Calculated properties

crystal, system, functional, remark, Arrhenius activation energy of the surface reaction starting from the adsorbed state at 250 °C [eV], "log10 of the first-order rate constant for reaction of the adsorbed species, in s⁻¹, at 250 °C"
non-crystalline Si3N4 with 4.3 surface NH2 and 4.3 surface NH per square nanometer, "reaction N-H* + WF6 → N-WF5* + HF, 1.16 nm² surface unit cell, gas-phase pressure of 10 Pa", transition-state theory on HSE06-D3(BJ)//r2SCAN+rVV10, r2SCAN+rVV10 missed its lab check on sticking probabilities; its edge-sharing tetrahedra may be unusually reactive; one patch of a glass that a learned potential made; the adsorbed molecule has a nearly broken bond; the saddle may be that of another motion; the slab has a lower form, 0.56, 10.5